amorphous InGaZnO₄ capped with amorphous Al₂O₃, O atom (bonded to 3 Al at 1.75 to 1.89 Å; 2.7 Å from the defect's centre; 2.6 Å into the amorphous Al2O3 from the interface) at an O vacancy with 2 N in place of 2 O beside it (charge +2; 0.6 Å into the amorphous Al2O3 from the interface) in a stack by r2SCAN ΔSCF on HSE06 geometries (remark: atoms' shifts narrowly missed their lab check; one small model of the interface; includes a wider rearrangement of the stack; an unsure alignment; atoms move off their sites) → O 1s binding energy shift relative to the average inside the defect-free amorphous Al₂O₃ 0.86 eV